Calculations on PdNiGeSi(100) surface in Pmn21 (3.5 Å film) with r2SCAN yield a vacuum work function of 4.75 eV.
Calculations on SnSeTe(11-20) surface in P3m1 (10.3 Å film) with PBE yield a vacuum work function of 4.77 eV.
Calculations on Hf3CN2(10-10) surface in P-3m1 (5.5 Å film) with LDA yield a vacuum work function of 4.04 eV.
With PBEsol, we obtain for HfCoNiSi2(100) surface in I-4m2 (3.7 Å film) a vacuum work function of 4.43 eV.
Calculations on BiCu(11-20) surface in P63/mmc (8.8 Å film) with r2SCAN yield a vacuum work function of 4.22 eV.
With PBE, we obtain for a (100) slab of NaFeAs (about 8 Å thick (on the ordered crystal's own axes), with Sn for the outermost As) a vacuum work function of 3.51 eV.
Calculations on PtGe2(001) surface in Pnnm (4.4 Å film) with PBEsol yield a vacuum work function of 4.83 eV.
Calculations on Au3CuSn4(100) surface in C2/m (16.2 Å film) with PW91 yield a vacuum work function of 4.18 eV.
Calculations on ε-TiO(10-10) surface (15.6 Å film) with LDA yield a vacuum work function of 3.91 eV. In the lab, TiO (phase not stated) shows a work function of 4.7 eV (photoemission spectroscopy).
Calculations on LaRuSi3(100) surface in I4mm (6.4 Å film) with PBE yield a vacuum work function of 3.97 eV.
With r2SCAN, we obtain for TiVSi4(010) surface in Amm2 (8.7 Å film) a vacuum work function of 4.50 eV.
Calculations on PdAg3(100) surface in I4/mmm (10.3 Å film) with revPBE yield a vacuum work function of 4.32 eV.